Calculated properties

PET-MAD-S 1.6 (machine-learned potential) predicts that Cs4Ag2SbBi in Amm2 has a mean atomic volume of 42.9 Å^3/atom. HSE06@PBE gives Hf3Si3N8 in Pm a theoretical band gap Eg of 3.55 eV.